Computed values

When the gas-phase ion-pair formation e⁻ + GaMe2(NiPr2) → GaMe(NiPr2)⁺ + CH3⁻ + e⁻ is calculated with ωB97M-V//ωB97X-D3(BJ) (remark: not checked against measurements), the 0 K thermochemical threshold energy is 8.67 eV.
When the gas-phase ion-pair formation e⁻ + ZnEt(nPr) → ZnEt⁻ + nPr⁺ (rearranged) + e⁻ is calculated with ωB97M-V//ωB97X-D3(BJ) (remark: not checked against measurements), the 0 K thermochemical threshold energy is 9.17 eV.
We ran ωB97M-V//ωB97X-D3(BJ) on the gas-phase dissociative electron attachment e⁻ + SnF4(OMe2) → SnF3(OMe2) + F⁻ (remark: not checked against measurements) and found that its 0 K thermochemical threshold energy is 1.40 eV.
We ran PBE0-D3(BJ)//ωB97X-D3(BJ) on the gas-phase dissociative ionization e⁻ + RuF2(NH2) → RuF(NH2)⁺ + F + 2 e⁻ (remark: not checked against measurements; a ground state's spin is unsure) and found that its 0 K thermochemical threshold energy is 12.48 eV.
We ran B2GP-PLYP-D3(BJ)//ωB97X-D3(BJ) on the gas-phase dissociative ionization e⁻ + GeF4(thf) → GeF3(thf)⁺ + F + 2 e⁻ (thf: tetrahydrofuran) (remark: not checked against measurements) and found that its 0 K thermochemical threshold energy is 11.83 eV.
We ran B2GP-PLYP-D3(BJ)//ωB97X-D3(BJ) on the gas-phase dissociative ionization e⁻ + HNMe2 → NMe2⁺ + H + 2 e⁻ (parent molecule: dimethylamine) (remark: this method's mean absolute error is over its lab check's limit; a ground state's spin is unsure; the ion is taken intact, though it has a lower isomer) and found that its 0 K thermochemical threshold energy is 12.68 eV.
We ran PBE0-D3(BJ)//ωB97X-D3(BJ) on the gas-phase dissociative electron attachment e⁻ + WCl5(NHMe) → WCl5 + NHMe⁻ (remark: not checked against measurements) and found that its 0 K thermochemical threshold energy is 1.92 eV.
When the gas-phase ion-pair formation e⁻ + SiMe2(NHtBu) → SiMe2⁻ + NHtBu⁺ (rearranged) + e⁻ is calculated with PBE0-D3(BJ)//ωB97X-D3(BJ) (remark: not checked against measurements), the 0 K thermochemical threshold energy is 7.65 eV.
We ran PBE0-D3(BJ)//ωB97X-D3(BJ) on the electron-induced loss of a singly charged chlorine cation from gas-phase SbCl₄ leaving neutral SbCl₃ and 2 free electrons (remark: not checked against measurements) and found that its 0 K thermochemical threshold energy is 13.99 eV.
We ran PBE0-D3(BJ)//ωB97X-D3(BJ) on the GeH₂F⁺ + Cl + 2e⁻ channel in electron ionization of gaseous GeH₂FCl (remark: not checked against measurements) and found that its 0 K thermochemical threshold energy is 12.45 eV.
When the electron-induced loss of a singly charged oxygen cation from gas-phase WOBr₂ leaving neutral WBr₂ and 2 free electrons is calculated with r2SCAN-D4//ωB97X-D3(BJ) (remark: not checked against measurements; a ground state's spin is unsure), the 0 K thermochemical threshold energy is 21.51 eV.
When the gas-phase dissociative electron attachment e⁻ + SiF2(NH3) → SiF2⁻ + NH3 is calculated with CCSD(T)//ωB97X-D3(BJ) (remark: not checked against measurements), the 0 K thermochemical threshold energy is 0.37 eV.
When the gas-phase dissociative electron attachment e⁻ + AlMe2(NSi2H6) → AlMe2⁻ + NSi2H6 is calculated with PBE0-D3(BJ)//ωB97X-D3(BJ) (remark: not checked against measurements), the 0 K thermochemical threshold energy is 3.98 eV.
We ran PBE0-D3(BJ)//ωB97X-D3(BJ) on the gas-phase DI process e⁻ + In(OAc) → In + OAc⁺ + 2e⁻ accompanied by isomerization of the fragment ion (remark: not checked against measurements) and found that its 0 K thermochemical threshold energy is 12.04 eV.
We ran ωB97M-V//ωB97X-D3(BJ) on the gas-phase dissociative ionization e⁻ + MoCpCl(CO) → MoCp(CO)⁺ + Cl + 2 e⁻ (remark: not checked against measurements) and found that its 0 K thermochemical threshold energy is 10.89 eV.
We ran r2SCAN-D4//ωB97X-D3(BJ) on the electron-induced loss of a singly charged fluorine cation from gas-phase RhF₂Cl leaving neutral RhFCl and 2 free electrons (remark: not checked against measurements) and found that its 0 K thermochemical threshold energy is 20.94 eV.
We ran PBE0-D3(BJ)//ωB97X-D3(BJ) on the gas-phase dissociative ionization e⁻ + Au(PH3) → Au + PH3⁺ + 2 e⁻ (remark: not checked against measurements) and found that its 0 K thermochemical threshold energy is 10.64 eV.
When the gas-phase ion-pair formation e⁻ + EtPO3H2 → CH3CHP(O)(OH)2⁺ (rearranged) + H⁻ + e⁻ (parent molecule: ethylphosphonic acid) is calculated with ωB97M-V//ωB97X-D3(BJ) (remark: not checked against measurements), the 0 K thermochemical threshold energy is 9.74 eV.
When H⁻ production by DEA to gas-phase NHF with NF as the neutral fragment is calculated with ωB97M-V//ωB97X-D3(BJ) (remark: not checked against measurements), the 0 K thermochemical threshold energy is 2.42 eV.
When the gas-phase dissociative ionization e⁻ + 4-FC6H4NH2 → C6H5FN (SMILES [NH]c1ccc(F)cc1) + H⁺ + 2 e⁻ (parent molecule: 4-fluoroaniline) is calculated with PBE0-D3(BJ)//ωB97X-D3(BJ), the 0 K thermochemical threshold energy is 17.35 eV.
We ran PBE0-D3(BJ)//ωB97X-D3(BJ) on the SiF₃⁺ + O + 2e⁻ channel in electron ionization of gaseous SiF₃O (remark: not checked against measurements) and found that its 0 K thermochemical threshold energy is 14.04 eV.
We ran B2GP-PLYP-D3(BJ)//ωB97X-D3(BJ) on the gas-phase dissociative ionization e⁻ + Hf(NH2)2(NMe2)2 → Hf(NH2)2(NMe2)⁺ + NMe2 + 2 e⁻ (remark: not checked against measurements) and found that its 0 K thermochemical threshold energy is 9.70 eV.
When non-resonant production of the Mg⁺/Cl⁻ ion pair by electron impact on gaseous MgCl is calculated with CCSD(T)//ωB97X-D3(BJ) (remark: not checked against measurements), the 0 K thermochemical threshold energy is 7.30 eV.
When the gas-phase ion-pair formation e⁻ + SeF5 → SeF4⁺ + F⁻ + e⁻ is calculated with B2GP-PLYP-D3(BJ)//ωB97X-D3(BJ) (remark: not checked against measurements), the 0 K thermochemical threshold energy is 10.27 eV.
When dissociative electron ionisation of an isolated ZnCl(OSiH₃) molecule into ZnCl⁺, neutral SiH₃O and 2 outgoing electrons is calculated with B2GP-PLYP-D3(BJ)//ωB97X-D3(BJ) (remark: not checked against measurements), the 0 K thermochemical threshold energy is 13.36 eV.
We ran B2GP-PLYP-D3(BJ)//ωB97X-D3(BJ) on the dissociative attachment of a free electron to GeF₃Cl (gas phase, products GeF₃⁻ and Cl) (remark: not checked against measurements) and found that its 0 K thermochemical threshold energy is 0.23 eV.
When dissociative attachment of an electron to an isolated InBr₃(py) molecule to give InBr₂(py) and an atomic bromine anion (py: pyridine) is calculated with ωB97M-V//ωB97X-D3(BJ) (remark: not checked against measurements), the 0 K thermochemical threshold energy is 0.21 eV.
When the Ru(PF₃)₂⁺ + H + 2e⁻ channel in electron ionization of gaseous RuH(PF₃)₂ is calculated with B2GP-PLYP-D3(BJ)//ωB97X-D3(BJ) (remark: not checked against measurements), the 0 K thermochemical threshold energy is 10.03 eV.
We ran r2SCAN-D4//ωB97X-D3(BJ) on the gas-phase dissociative electron attachment e⁻ + ZrCp(OH)3 → Zr(OH)3 + Cp⁻ (remark: not checked against measurements) and found that its 0 K thermochemical threshold energy is 2.09 eV.
When the gas-phase dissociative electron attachment e⁻ + Hf(NMe2)3(OH) → Hf(NMe2)2(OH)⁻ + NMe2 is calculated with PBE0-D3(BJ)//ωB97X-D3(BJ) (remark: not checked against measurements), the 0 K thermochemical threshold energy is 3.69 eV.
We ran r2SCAN-D4//ωB97X-D3(BJ) on ion-pair production in the gas phase (e + SnCl₄(NH₃) → NH₃⁺ + SnCl₄⁻ + e) (remark: not checked against measurements) and found that its 0 K thermochemical threshold energy is 8.00 eV.
We ran r2SCAN-D4//ωB97X-D3(BJ) on the gas-phase dissociative ionization e⁻ + HMe-amd → CH3NC(CH3)NH + CH3⁺ + 2 e⁻ (parent molecule: N,N'-dimethylacetamidine) and found that its 0 K thermochemical threshold energy is 13.16 eV.